DFT results

ordered Sr₁.₅Ca₁.₅Ag₂Zn (C2/m) by BEEF-vdW (remark: doubtful: it includes the strain energy of another functional's geometry) => Ca₃Ag₂Zn–Sr₃Ag₂Zn mixing energy (Cmmm endmembers as reference) 14.14 meV/atom